When monoclinic Nb₆C₅ (C2/m) is calculated with PBE, the formation energy per atom is -0.62 eV atom⁻¹.
We ran r²SCAN on ThMn12-type LuFe₁₂ and found that its formation energy per atom is 0.01 eV atom⁻¹.
When KN₂(NH₂) (Cmme) is calculated with r²SCAN, the formation energy per atom is -0.26 eV atom⁻¹.
We ran r2SCAN+U+rVV10 on Fe(OH)Cl (Cmc21) and found that its formation energy per atom is -1.26 eV atom⁻¹.
When HfPd₂Cd (Fm3̄m) is calculated with r²SCAN, the formation energy per atom is -0.62 eV atom⁻¹.
When Fe₇Pt (Im3̄m) is calculated with PBE, the formation energy per atom is -0.04 eV atom⁻¹.
When TiNbMn₂Ga (I4mm) is calculated with r²SCAN, the formation energy per atom is -0.16 eV atom⁻¹.
In the lab, TiCl3 (α, BiI3 type, R-3) shows a formation enthalpy of -691 kJ/mol. When β-TiCl3 (P63/mcm) is calculated with r2SCAN+rVV10, the formation energy per atom is -1.98 eV atom⁻¹.
When K₂AuAs (Cmcm) is calculated with PBE, the formation energy per atom is -0.53 eV atom⁻¹.
When Th₃O₅S (P3̄m1) is calculated with r2SCAN+rVV10, the formation energy per atom is -3.88 eV atom⁻¹.
We ran r²SCAN on BaSrHf₂O₆ (Cmcm) and found that its formation energy per atom is -3.64 eV atom⁻¹.
When Mn₂Be₃Ge₃ (P6₃/mcm) is calculated with r²SCAN, the formation energy per atom is 0.09 eV atom⁻¹.